We ran HSE06 on the (001) surface of ZnVO3 (Pnma) (5.0 Å film) (remark: doubtful: it includes the strain energy of another functional's geometry) and found that its surface energy is 0.86 J m-2.
When HfTa4Ir5 (110) (#123) (8.1 Å thick film) is calculated with r²SCAN+SOC (remark: doubtful: it includes the strain energy of another functional's geometry), the surface energy is 2.83 J m-2.
When CaTiSb2 (11-20) (#160) (4.0 Å thick film) is calculated with r2SCAN, the surface energy is 0.59 J m-2.
We ran vdW-DF-cx on the (10-10) surface of Al3PAs2 (P63mc) (3.4 Å film) (remark: doubtful: it includes the strain energy of another functional's geometry) and found that its surface energy is 0.75 J m-2.
We ran TPSS on GeS2 (100) (#43) (11.9 Å thick film) (remark: doubtful: it includes the strain energy of another functional's geometry) and found that its surface energy is 0.30 J m-2.
We ran MEAM (force field) on CoCu3 (010) (#12) (4.9 Å thick film) and found that its surface energy is 1.49 J m-2.
We ran SevenNet-l3i5 (machine-learned potential) on Ba3Sr2Pt (010) (#71) (12.3 Å thick film) and found that its surface energy is 0.10 J m-2.
When Ba8Ca (100) (#139) (6.4 Å thick film) is calculated with r2SCAN, the surface energy is 0.39 J m-2.
We ran LDA+U on the (110) surface of Hf2FePtSb2 (I-42d) (4.4 Å film) (remark: doubtful: it includes the strain energy of another functional's geometry) and found that its surface energy is 1.83 J m-2.
When the (10-10) surface of ScAg2InO4 (P-3m1) (11.2 Å film) is calculated with LDA (remark: doubtful: it includes the strain energy of another functional's geometry), the surface energy is 1.00 J m-2.
When the (10-10) surface of Sc2CoAl3 (P63/mmc) (9.1 Å film) is calculated with HSE06 (remark: doubtful: it includes the strain energy of another functional's geometry), the surface energy is 1.52 J m-2.
We ran PBEsol on Fe2Al (110) (#141) (6.3 Å thick film) and found that its surface energy is 2.50 J m-2.
We ran PBEsol on AgCuAu2Sn2 (001) (#71) (13.5 Å thick film) and found that its surface energy is 0.77 J m-2.
We ran r²SCAN+D3(BJ) on the (10-10) surface of TiNbSi (P-62m) (17.6 Å film) and found that its surface energy is 3.02 J m-2.
We ran MACE-MPA-0 (machine-learned potential) on LaRhCuZn (11-20) (#160) (6.4 Å thick film) and found that its surface energy is 1.00 J m-2.
When IrSi (100) (#14) (4.2 Å thick film) is calculated with MACE-MPA-0 (machine-learned potential), the surface energy is 1.62 J m-2.
When In2Ga2AsSb3 (11-20) (#156) (11.0 Å thick film) is calculated with r²SCAN+D3(BJ), the surface energy is 0.44 J m-2.
When Mg2Rh3In (110) (#123) (6.6 Å thick film) is calculated with r²SCAN+SOC, the surface energy is 1.66 J m-2.
When Mg3Pd (11-20) (#194) (9.2 Å thick film) is calculated with HSE06 (remark: doubtful: it includes the strain energy of another functional's geometry), the surface energy is 0.89 J m-2.
We ran r2SCAN on BaCaO2 (010) (#62) (5.5 Å thick film) and found that its surface energy is 0.96 J m-2.
When Au8Sn (110) (#139) (12.5 Å thick film) is calculated with WC (remark: doubtful: it includes the strain energy of another functional's geometry), the surface energy is 1.12 J m-2.
When full-Heusler HfNi2Sn (110) (6.6 Å thick film) is calculated with SevenNet-0 (machine-learned potential), the surface energy is 0.94 J m-2.
We ran BLYP on HfV3C4 (11-20) (#166) (4.5 Å thick film) (remark: doubtful: it includes the strain energy of another functional's geometry) and found that its surface energy is 2.63 J m-2.
We ran r2SCAN on Co3Pt5 (110) (#123) (3.8 Å thick film) (remark: doubtful: it includes the strain energy of another functional's geometry) and found that its surface energy is 2.20 J m-2.
We ran r2SCAN on MgAgF4 (001) (#14) (5.4 Å thick film) and found that its surface energy is 0.56 J m-2.
When Sr5O4 (101) (#87) (8.8 Å thick film) is calculated with r²SCAN+D3(BJ)-ATM, the surface energy is 0.74 J m-2.
When perovskite BiRhO3 (001) (5.3 Å thick film) is calculated with PBEsol, the surface energy is 0.93 J m-2.
We ran EAM (force field) on the (100) surface of Ta5Co (C2/m) (19.2 Å film) and found that its surface energy is 2.52 J m-2.
We ran SCAN+rVV10 on the (100) surface of Ba2IrO4 (I4/mmm) (8.0 Å film) (remark: doubtful: it includes the strain energy of another functional's geometry) and found that its surface energy is 1.19 J m-2.
Experiment gives Au (Fm-3m) a mean surface energy of 1.41 J/m² (near melting point). When Au (311) (#229) (3.4 Å thick film) is calculated with r²SCAN+SOC (remark: doubtful: it includes the strain energy of another functional's geometry), the surface energy is 1.14 J m-2.
When Cs4HgP2 (11-20) (#166) (12.2 Å thick film) is calculated with HSE06, the surface energy is 0.20 J m-2.
When the (10-10) surface of Sr3AuIn3Ge2 (P-62m) (13.0 Å film) is calculated with HSE06 (remark: doubtful: it includes the strain energy of another functional's geometry), the surface energy is 0.75 J m-2.